First-principles data

At the DD-r2SCAN level, C on La's site in hexagonal La2O3 [P-3m1] (net spin 3 μB at charge +4 and 2 μB at charge +3, in a metastable form at charge +3) (remark: it has rearranged away from the named sites; the same atoms are lower as another defect; the spin is unsure; from an extrapolated curve; such values missed their lab check) shows a Franck–Condon relaxation energy in charge state +4 after a vertical transition from charge state +3 of 1.08 eV and a Huang–Rhys factor in charge state +4, starting from the geometry of charge state +3 of 40. At the DD-r2SCAN level, Mo(Ga) in beta-Ga₂O₃ (4-coordinate Ga site, mean Ga–O bond length 1.84 Å, spin-only moments 0 μB (charge +3) and 1 μB (charge +2), charge +2 in a higher-lying local minimum) (remark: such values missed their lab check) shows a Franck–Condon relaxation energy in charge state +3 after a vertical transition from charge state +2 of 1.30 eV, a Huang–Rhys factor in charge state +3, starting from the geometry of charge state +2 of 35, an effective vibrational energy ħΩ of the charge +3 state along the +3/+2 configuration coordinate of 32 meV, a Franck–Condon relaxation energy in charge state +2 after a vertical transition from charge state +3 of 1.32 eV, a Huang–Rhys factor in charge state +2, starting from the geometry of charge state +3 of 35 and an effective vibrational energy ħΩ of the charge +2 state along the +3/+2 configuration coordinate of 33 meV. At the HISS level, Co(Mg) in rock-salt MgO (spin state with total moment 2 μB for defect charge +1 and 3 μB for defect charge 0, metastable form of the defect at charge +1) (remark: a lower electronic state was found; such values missed their lab check) shows a Franck–Condon relaxation energy in charge state +1 after a vertical transition from charge state 0 of 1.47 eV, a Huang–Rhys factor in charge state +1, starting from the geometry of charge state 0 of 21, an effective vibrational energy ħΩ of the charge +1 state along the +1/0 configuration coordinate of 63 meV, a Franck–Condon relaxation energy in charge state 0 after a vertical transition from charge state +1 of 1.75 eV, a Huang–Rhys factor in charge state 0, starting from the geometry of charge state +1 of 26 and an effective vibrational energy ħΩ of the charge 0 state along the +1/0 configuration coordinate of 64 meV. According to hybrid DFT (HSE06), F(O) in α-Al₂O₃ [R3̄c] (M_tot = 1 μ_B at q = 0, M_tot = 0 μ_B at q = -1) (remark: one charge is never the lowest (negative U); it has rearranged away from the named sites; such values missed their lab check) has a Franck–Condon relaxation energy in charge state 0 after a vertical transition from charge state -1 of 2.67 eV. According to DFT (r2SCAN), Fe(Hf) in HfO₄Zr [Pc] (M_tot = 5 μ_B at q = +1, M_tot = 6 μ_B at q = 0) (remark: the same atoms are lower as another defect; the spin is unsure; a lower electronic state was found; from an extrapolated curve; such values missed their lab check) has a Franck–Condon relaxation energy in charge state +1 after a vertical transition from charge state 0 of 0.86 eV and a Huang–Rhys factor in charge state +1, starting from the geometry of charge state 0 of 22. At the DFT (r2SCAN) level, the (Cᵢ + Mg(Si)) complex in 4H-CSi (quasi-cubic (k) Si site, total magnetic moment 1 μB for q = +1 and 0 μB for q = 0, metastable configuration for q = +1) (remark: one charge would lose its carrier to a band; such values missed their lab check) shows a Franck–Condon relaxation energy in charge state +1 after a vertical transition from charge state 0 of 0.17 eV, a Huang–Rhys factor in charge state +1, starting from the geometry of charge state 0 of 2.6, an effective vibrational energy ħΩ of the charge +1 state along the +1/0 configuration coordinate of 42 meV, a Franck–Condon relaxation energy in charge state 0 after a vertical transition from charge state +1 of 0.24 eV, a Huang–Rhys factor in charge state 0, starting from the geometry of charge state +1 of 3.6 and an effective vibrational energy ħΩ of the charge 0 state along the +1/0 configuration coordinate of 54 meV. At the DD-r2SCAN level, the (Fᵢ + V(Ga)) complex in wurtzite GaN (M_tot = 0 μ_B at q = -2, M_tot = 1 μ_B at q = -3) (remark: a lower electronic state was found; one charge is never the lowest (negative U); from an extrapolated curve; such values missed their lab check) shows a Franck–Condon relaxation energy in charge state -3 after a vertical transition from charge state -2 of 4.31 eV. According to hybrid DFT (HSE06), the (V(O) + C(O)) complex in monoclinic HfO₂ (at O sites with 4 Hf neighbors (average 2.20 Å) and 3 Hf neighbors (average 2.08 Å), spin moment 1 μB in the +3 charge state and 0 μB in the +2 charge state, with the +3 charge state in a metastable structure) (remark: it has rearranged away from the named sites; one charge is never the lowest (negative U); such values missed their lab check) has a Franck–Condon relaxation energy in charge state +3 after a vertical transition from charge state +2 of 1.03 eV, a Huang–Rhys factor in charge state +3, starting from the geometry of charge state +2 of 36, an effective vibrational energy ħΩ of the charge +3 state along the +3/+2 configuration coordinate of 23 meV, a Franck–Condon relaxation energy in charge state +2 after a vertical transition from charge state +3 of 1.04 eV, a Huang–Rhys factor in charge state +2, starting from the geometry of charge state +3 of 35 and an effective vibrational energy ħΩ of the charge +2 state along the +3/+2 configuration coordinate of 24 meV. At the hybrid DFT (HSE06) level, Tc(Ti) in tetragonal O₃SrTi [I4/mcm] (M_tot = 1 μ_B at q = +2, M_tot = 2 μ_B at q = +1) (remark: depends on the cell's size; may include a distortion of the host itself; such values missed their lab check) shows a Franck–Condon relaxation energy in charge state +2 after a vertical transition from charge state +1 of 0.91 eV, a Huang–Rhys factor in charge state +2, starting from the geometry of charge state +1 of 18, an effective vibrational energy ħΩ of the charge +2 state along the +2/+1 configuration coordinate of 40 meV, a Franck–Condon relaxation energy in charge state +1 after a vertical transition from charge state +2 of 0.93 eV, a Huang–Rhys factor in charge state +1, starting from the geometry of charge state +2 of 19 and an effective vibrational energy ħΩ of the charge +1 state along the +2/+1 configuration coordinate of 41 meV. According to DD-r2SCAN, Al on Si's site next to interstitial H in β-Si3N4 [P63/m] (net spin 0 μB at charge 0 and 1 μB at charge -1, in a metastable form at charge -1) (remark: one charge is never the lowest (negative U); from an extrapolated curve; such values missed their lab check) has a Franck–Condon relaxation energy in charge state -1 after a vertical transition from charge state 0 of 1.20 eV and a Huang–Rhys factor in charge state -1, starting from the geometry of charge state 0 of 20. According to DFT (r2SCAN), Be(Zr) in baddeleyite (O₂Zr) (spin state with total moment 0 μB for defect charge 0 and 1 μB for defect charge -1, metastable form of the defect at charge -1) (remark: it has rearranged away from the named sites; the same atoms are lower as another defect; one charge is never the lowest (negative U); from an extrapolated curve; such values missed their lab check) has a Franck–Condon relaxation energy in charge state 0 after a vertical transition from charge state -1 of 3.02 eV and a Franck–Condon relaxation energy in charge state -1 after a vertical transition from charge state 0 of 3.64 eV. According to HISS, the (V(O) + F(O)) complex in low quartz (O₂Si) (spin state with total moment 0 μB for defect charge +3 and 1 μB for defect charge +2, metastable form of the defect at charge +2) (remark: one charge is never the lowest (negative U); the pair isn't bound at some charges; an unsure charge correction; such values missed their lab check) has a Franck–Condon relaxation energy in charge state +3 after a vertical transition from charge state +2 of 2.39 eV. At the DD-r2SCAN level, Ge(Zn) in cubic TeZn (M_tot = 0 μ_B at q = +2, M_tot = 1 μ_B at q = +1) (remark: such values missed their lab check) shows a Franck–Condon relaxation energy in charge state +2 after a vertical transition from charge state +1 of 0.31 eV, a Huang–Rhys factor in charge state +2, starting from the geometry of charge state +1 of 19, an effective vibrational energy ħΩ of the charge +2 state along the +2/+1 configuration coordinate of 15 meV, a Franck–Condon relaxation energy in charge state +1 after a vertical transition from charge state +2 of 0.34 eV, a Huang–Rhys factor in charge state +1, starting from the geometry of charge state +2 of 22 and an effective vibrational energy ħΩ of the charge +1 state along the +2/+1 configuration coordinate of 15 meV. According to DFT (r2SCAN), Hg(Sn) in rutile O₂Sn (M_tot = 1 μ_B at q = +1, M_tot = 2 μ_B at q = 0) (remark: one charge would lose its carrier to a band; from an extrapolated curve; such values missed their lab check) has a Franck–Condon relaxation energy in charge state +1 after a vertical transition from charge state 0 of 0.64 eV and a Huang–Rhys factor in charge state +1, starting from the geometry of charge state 0 of 13. At the hybrid DFT (HSE06) level, the (Fᵢ + Sn(Si)) complex in c-Si (spin state with total moment 0 μB for defect charge +1 and 1 μB for defect charge 0, metastable form of the defect at charge +1) (remark: it has rearranged away from the named sites; one charge is never the lowest (negative U); the pair isn't bound at some charges; such values missed their lab check) shows a Franck–Condon relaxation energy in charge state +1 after a vertical transition from charge state 0 of 0.14 eV, a Huang–Rhys factor in charge state +1, starting from the geometry of charge state 0 of 12, an effective vibrational energy ħΩ of the charge +1 state along the +1/0 configuration coordinate of 12 meV, an effective vibrational energy ħΩ of the charge 0 state along the +1/0 configuration coordinate of 10 meV and a luminescence band width at 0 K for capture of a hole by the defect with charge 0 of 0.09 eV. At the DFT (r2SCAN) level, the (N(Ge) + C(Ge)) complex in diamond-cubic Ge (M_tot = 1 μ_B at q = -2, M_tot = 0 μ_B at q = -3) (remark: it has rearranged away from the named sites; one charge is never the lowest (negative U); depends on the cell's size; one charge would lose its carrier to a band; such values missed their lab check) shows a Franck–Condon relaxation energy in charge state -2 after a vertical transition from charge state -3 of 0.05 eV, a Huang–Rhys factor in charge state -2, starting from the geometry of charge state -3 of 4.4, an effective vibrational energy ħΩ of the charge -2 state along the -2/-3 configuration coordinate of 10 meV, a Franck–Condon relaxation energy in charge state -3 after a vertical transition from charge state -2 of 0.07 eV, a Huang–Rhys factor in charge state -3, starting from the geometry of charge state -2 of 5.6 and an effective vibrational energy ħΩ of the charge -3 state along the -2/-3 configuration coordinate of 12 meV.